Calculated properties

At the PBEsol level, Cd1 S1 Se1 Zn1 (No. 156) shows a density of 5.104 g/cm³, a mean distance to the nearest neighbour of 2.441 Å, a lattice constant a of 4.015 Å, a lattice constant c of 6.730 Å and a mean distance from the Cd site to its 4 nearest neighbours of 2.562 Å.

As measured, La3AlN (Pm-3m) has a = 5.07 Å (cubic, nitrogen-deficient). According to PBEsol, antiperovskite La3AlN (Pm-3m) has a density of 5.979 g/cm³, a mean distance to the nearest neighbour of 2.722 Å, a lattice constant a of 5.028 Å and a mean distance from the Al site to its 12 nearest neighbours of 3.555 Å.

Measurements on unstrained Au1 Cs1 (CsCl type, Pm-3m) find a density of 7.065 g/cm³. According to PBEsol, Au1 Cs1 (No. 221) (-1.2% equibiaxial strain in (110)) has a density of 7.794 g/cm³, a mean distance to the nearest neighbour of 3.550 Å, a shortest distance from Au to its first shell of neighbours of 3.550 Å, a longest distance from Au to its first shell of neighbours of 3.598 Å and a strain normal to the (110) plane of 0.753 %.

According to PBEsol, Br1 Cl3 Cu4 (No. 215) has a density of 4.729 g/cm³, a mean distance to the nearest neighbour of 2.309 Å, a lattice constant a of 5.368 Å, a mean distance from Br to its 4 nearest neighbours of 2.428 Å and a mean distance from Cl to its 4 nearest neighbours of 2.292 Å.

At the PBEsol level, C3 Nb2 Zr1 (No. 164) shows a density of 7.516 g/cm³, a mean distance to the nearest neighbour of 2.248 Å, a lattice constant a of 3.195 Å, a lattice constant c of 7.825 Å and a mean distance from the Nb site to its 6 nearest neighbours of 2.237 Å.

At the PBEsol level, W3Ag (Pm-3m) shows a density of 17.51 g/cm³, a mean distance to the nearest neighbour of 2.807 Å, a lattice constant a of 3.969 Å and a mean distance from the W site to its 12 nearest neighbours of 2.807 Å.

At the PBEsol level, rock-salt SnAs (No. 225) (uniaxial strain ∥ [001]: +1%) shows a density of 6.853 g/cm³, a mean distance to the nearest neighbour of 2.852 Å, a shortest distance from Sn to its first shell of neighbours of 2.852 Å, a longest distance from Sn to its first shell of neighbours of 2.885 Å and a mean transverse strain of -0.148 %.

As measured, YPt3 (Pm-3m) has a = 4.075 Å (ordered Cu3Au type). At the PBEsol level, AuCu3-type YPt3 shows a density of 16.70 g/cm³, a mean distance to the nearest neighbour of 2.873 Å, a lattice constant a of 4.062 Å and a mean distance from the Pt site to its 12 nearest neighbours of 2.873 Å.

When AgGaTe2 (I-42d) is measured, the density is 6.05 g/cm³ (chalcopyrite, X-ray) and a = 6.301, c = 11.96 Å (chalcopyrite, 298 K). At the PBEsol level, AgGaTe2 (I-42d) shows a density of 6.021 g/cm³, a mean distance to the nearest neighbour of 2.663 Å, a lattice constant a of 6.271 Å, a lattice constant c of 12.14 Å and a mean distance from the Ag site to its 4 nearest neighbours of 2.736 Å.

According to PBEsol, Ga1 N2 Sc1 (No. 115) has a density of 4.634 g/cm³, a mean distance to the nearest neighbour of 2.005 Å, a lattice constant a of 3.309 Å, a lattice constant c of 4.671 Å and a mean distance from the Ga site to its 4 nearest neighbours of 1.984 Å.

As measured, Cl2 Ti1 (P-3m1) has a density of 3.13 g/cm³ (298 K). At the PBEsol level, Cl2 Ti1 (No. 225) shows a density of 3.441 g/cm³, a mean distance to the nearest neighbour of 2.650 Å, a lattice constant a of 6.120 Å and a mean distance from the Cl site to its 4 nearest neighbours of 2.650 Å.

According to PBEsol, C1 Nb1 O1 V1 (No. 156) has a density of 7.236 g/cm³, a mean distance to the nearest neighbour of 2.106 Å, a lattice constant a of 2.899 Å, a lattice constant c of 5.417 Å and a mean distance from the O site to its 7 nearest neighbours of 2.262 Å.